Simulation summary

Ni atom dissolved interstitially in amorphous GeSe, charge -1, Fermi level at mid-gap, mean over cells' lowest sites / r²SCAN (remark: not checked against measurements; a learned potential made the glass) / E_sol vs. bulk Ni: -0.05 eV / solution energy relative to a free Ni atom: -4.64 eV
Mo3Al in Pm-3n, Cu_Mo defect, rich limits set by the pure elements or spontaneous vacancies, ignoring other compounds / r²SCAN (remark: not checked against measurements) / heat of solution of bulk copper at the Mo-rich limit: 1.81 eV / heat of solution of bulk copper at the Al-rich limit: 1.47 eV